crystal & space group & system & lab value & method & remark & result \\
\hline
hexagonal ordered Ta0.5Nb0.5N & P-6m2, hexagonal & - & - & PBEsol & - & density of states within about 0.2 eV of the Fermi level 0.073 states/eV per atom; shear modulus (Hill average) 242.7 GPa; Young's modulus (Hill average) 591.7 GPa; elastic constant C11 638.8 GPa; elastic constant C12 219.9 GPa; elastic constant C13 154.8 GPa \\
orthorhombic WTa2ZrC4 & Cmmm, orthorhombic & (010) plane strained biaxially by +2% & - & WC & - & density of states within about 0.2 eV of the Fermi level 0.315 states/eV per atom; energy relative to the unstrained cell 21.56 meV/atom; mean in-plane stress, positive in tension 14.76 GPa \\
rutile ruthenium dioxide & - & - & - & r2SCAN & - & density of states within about 0.2 eV of the Fermi level 0.481 states/eV per atom \\
cubic VZn4N4 & P-43m, cubic & under an applied pressure of 2.5 GPa & - & PBEsol & - & density of states within about 0.2 eV of the Fermi level 0.363 states/eV per atom; spin polarisation near the Fermi level 71.38 %; largest spin moment on one atom 0.851 μB \\
cubic erbium & Fm-3m, cubic & - & Er (P63/mmc): Young's modulus 74.75 GPa; Er (hexagonal, P63/mmc): shear modulus 28.3 GPa & PBEsol & - & density of states within about 0.2 eV of the Fermi level 8.759 states/eV per atom; spin polarisation near the Fermi level -87.06 %; shear modulus (Hill average) 12.22 GPa; Young's modulus (Hill average) 31.39 GPa; elastic constant C11 29.79 GPa; elastic constant C12 21.53 GPa \\
orthorhombic ordered WTiSi1.5Ge0.5 & Pmm2, orthorhombic & (010) plane strained biaxially by -2% & - & PBE & - & density of states within about 0.2 eV of the Fermi level 0.364 states/eV per atom \\
calcite-type titanium borate & R-3c, rhombohedral & - & - & PBEsol & - & density of states within about 0.2 eV of the Fermi level 0.633 states/eV per atom; spin polarisation near the Fermi level 99.99 %; largest spin moment on one atom 0.805 μB \\
rhombohedral ordered InP0.5Sb0.5 & R-3m, rhombohedral & - & - & WC & - & density of states within about 0.2 eV of the Fermi level 0.494 states/eV per atom; mean Fermi velocity 7.895 10⁵ m/s \\
monoclinic RuNb2ZrSi4 & Pm, monoclinic & - & - & optB88-vdW & - & density of states within about 0.2 eV of the Fermi level 0.598 states/eV per atom \\
B1 germanium carbide & - & - & - & r2SCAN+D3(BJ) & - & density of states within about 0.2 eV of the Fermi level 0.385 states/eV per atom; mean Fermi velocity 7.109 10⁵ m/s \\
MnFe3Co2Ni2 & Fmmm & - & - & PBE & - & density of states within about 0.2 eV of the Fermi level 0.996 states/eV per atom; spin polarisation near the Fermi level -67.94 %; largest spin moment on one atom 3.119 μB \\
C15 V2Zr & Fd-3m, cubic & (001) plane strained biaxially by -3.6% & - & PBEsol & - & density of states within about 0.2 eV of the Fermi level 1.700 states/eV per atom; energy relative to the unstrained cell 12.36 meV/atom; mean in-plane stress, positive in tension -4.512 GPa \\
rhombohedral VTi2Zr2N5 & R-3m, rhombohedral & (0001) plane strained biaxially by +0.8% & - & PBEsol & - & density of states within about 0.2 eV of the Fermi level 0.486 states/eV per atom; energy relative to the unstrained cell 1.847 meV/atom; mean in-plane stress, positive in tension 3.663 GPa \\
tetragonal PtSrGe3 & I4mm, tetragonal & - & - & r2SCAN & - & density of states within about 0.2 eV of the Fermi level 0.315 states/eV per atom \\
orthorhombic Sn2CuAg5 & Pmm2, orthorhombic & ε_biax = -3% in the (010) plane, all other strains zero & - & r2SCAN & - & density of states within about 0.2 eV of the Fermi level 0.251 states/eV per atom \\
hexagonal NiFe5 & P-6m2, hexagonal & - & - & PBEsol & - & density of states within about 0.2 eV of the Fermi level 1.334 states/eV per atom; spin polarisation near the Fermi level 8.03 %; largest spin moment on one atom 1.045 μB \\
hexagonal Ir2Si & P63/mmc, hexagonal & - & - & PBEsol & - & density of states within about 0.2 eV of the Fermi level 0.479 states/eV per atom \\
monoclinic Cr2TiMoN4 & P2/m, monoclinic & - & - & LDA (VWN) & - & density of states within about 0.2 eV of the Fermi level 0.573 states/eV per atom; spin polarisation near the Fermi level 14.01 %; largest spin moment on one atom 2.017 μB \\
hexagonal Y2MgGeS6 & P-6m2, hexagonal & - & - & LDA & - & density of states within about 0.2 eV of the Fermi level 0.375 states/eV per atom \\
TaWMo2P4 & Pmm2 & - & - & PBE & - & density of states within about 0.2 eV of the Fermi level 0.381 states/eV per atom; shear modulus (Hill average) 134.6 GPa; Young's modulus (Hill average) 335.2 GPa; Poisson's ratio (Hill average) 0.245; longitudinal speed of sound in a polycrystal 6.486 km/s; transverse speed of sound in a polycrystal 3.770 km/s \\
Nb2CAs MAX phase & P63/mmc & - & - & r2SCAN & - & density of states within about 0.2 eV of the Fermi level 0.331 states/eV per atom \\
rhombohedral ordered Ga0.5In0.5P0.25Sb0.75 & R3m, rhombohedral & - & - & PBE & - & density of states within about 0.2 eV of the Fermi level 0.089 states/eV per atom \\
orthorhombic Ru2WZr3Si3 & Amm2, orthorhombic & (100) plane strained biaxially by +1% & - & PBEsol & - & density of states within about 0.2 eV of the Fermi level 0.360 states/eV per atom; energy relative to the unstrained cell 2.706 meV/atom; mean in-plane stress, positive in tension 2.970 GPa \\
MoFe2Al & Fm-3m & - & - & PBE & not the ground state & density of states within about 0.2 eV of the Fermi level 0.898 states/eV per atom; mean Fermi velocity 1.792 10⁵ m/s; spin polarisation near the Fermi level 85.05 %; largest spin moment on one atom 0.479 μB \\